DFT results

cesium silver bismuth chloride double perovskite by r2SCAN+rVV10 -> highest phonon frequency 286 cm-1, mean phonon frequency 100 cm-1, Debye temperature of the mean phonon frequency 193 K, widest phonon gap 46 cm-1, zero point energy 18.7 meV/atom, isochoric specific heat at 298 K 0.305 J/(g K)
BaV₂O₂F₈ (P-1) by r2SCAN+rVV10 -> highest phonon frequency 1122 cm-1, highest longitudinal phonon frequency at gamma 1122 cm-1, mean phonon frequency 332 cm-1, Debye temperature of the mean phonon frequency 637 K, widest phonon gap 330 cm-1, zero point energy 61.8 meV/atom
RuB (P-6m2) by r2SCAN -> highest phonon frequency 718 cm-1, mean phonon frequency 390 cm-1, Debye temperature of the mean phonon frequency 748 K, widest phonon gap 114 cm-1, zero point energy 72.5 meV/atom, isochoric specific heat at 298 K 0.329 J/(g K)
barium calcium magnesium antimonide BaCaMgSb₂ (Cmc2₁) by r2SCAN+rVV10 -> highest phonon frequency 281 cm-1, highest longitudinal phonon frequency at gamma 272 cm-1, mean phonon frequency 131 cm-1, Debye temperature of the mean phonon frequency 250 K, widest phonon gap 12 cm-1, zero point energy 24.3 meV/atom
terbium manganese carbide Tb₃Mn₂C₆ (P6₃/m) by r2SCAN -> highest phonon frequency 1360 cm-1, mean phonon frequency 404 cm-1, Debye temperature of the mean phonon frequency 774 K, widest phonon gap 685 cm-1, zero point energy 75.1 meV/atom, isochoric specific heat at 298 K 0.308 J/(g K)
ZrVO₄F (C2/m) by r2SCAN -> highest phonon frequency 1070 cm-1, highest longitudinal phonon frequency at gamma 1070 cm-1, mean phonon frequency 382 cm-1, Debye temperature of the mean phonon frequency 732 K, widest phonon gap 159 cm-1, zero point energy 71.0 meV/atom
YNi3Ga2 (P6/mmm) by r2SCAN -> highest phonon frequency 320 cm-1, mean phonon frequency 170 cm-1, Debye temperature of the mean phonon frequency 325 K, widest phonon gap 0 cm-1, zero point energy 31.5 meV/atom, isochoric specific heat at 298 K 0.348 J/(g K)
vanadium cobalt boride VCoB₃ (Cmcm) by r2SCAN -> highest phonon frequency 956 cm-1, mean phonon frequency 501 cm-1, Debye temperature of the mean phonon frequency 960 K, widest phonon gap 79 cm-1, zero point energy 93.1 meV/atom, isochoric specific heat at 298 K 0.553 J/(g K)
Rb3P6N11 (P4132) by r2SCAN -> highest phonon frequency 1265 cm-1, mean phonon frequency 548 cm-1, Debye temperature of the mean phonon frequency 1051 K, widest phonon gap 56 cm-1, zero point energy 101.9 meV/atom, isochoric specific heat at 298 K 0.498 J/(g K)
BaZnF₄ (barium zinc fluoride) (Cmc2₁) by r2SCAN -> highest phonon frequency 499 cm-1, highest longitudinal phonon frequency at gamma 499 cm-1, mean phonon frequency 216 cm-1, Debye temperature of the mean phonon frequency 415 K, widest phonon gap 0 cm-1, zero point energy 40.2 meV/atom
C₇H₅CuN₃O₂ (Pnma) by r2SCAN+rVV10 -> highest phonon frequency 3209 cm-1, mean phonon frequency 975 cm-1, Debye temperature of the mean phonon frequency 1870 K, widest phonon gap 1018 cm-1, zero point energy 181.3 meV/atom, isochoric specific heat at 298 K 0.865 J/(g K)
Heusler LuPd2In (Fm-3m) by r2SCAN -> highest phonon frequency 151 cm-1, mean phonon frequency 101 cm-1, Debye temperature of the mean phonon frequency 194 K, widest phonon gap 0 cm-1, zero point energy 18.8 meV/atom, isochoric specific heat at 298 K 0.194 J/(g K)
Ba7CaIr2O12 (R32) by r2SCAN (remark: may be too low, without LO-TO splitting) -> highest phonon frequency 562 cm-1
magnesium vanadium oxide Mg₂V₃O₈ (C2/m) by r2SCAN+U -> highest phonon frequency 790 cm-1, highest longitudinal phonon frequency at gamma 790 cm-1, mean phonon frequency 396 cm-1, Debye temperature of the mean phonon frequency 759 K, widest phonon gap 0 cm-1, zero point energy 73.6 meV/atom
Cu2ZnMnS4 (I-42m) by r2SCAN -> highest phonon frequency 353 cm-1, mean phonon frequency 203 cm-1, Debye temperature of the mean phonon frequency 388 K, widest phonon gap 51 cm-1, zero point energy 37.7 meV/atom, isochoric specific heat at 298 K 0.483 J/(g K)
Ag3Zr2F14 (P-1) by r2SCAN -> highest phonon frequency 636 cm-1, highest longitudinal phonon frequency at gamma 636 cm-1, mean phonon frequency 250 cm-1, Debye temperature of the mean phonon frequency 479 K, widest phonon gap 0 cm-1, zero point energy 46.5 meV/atom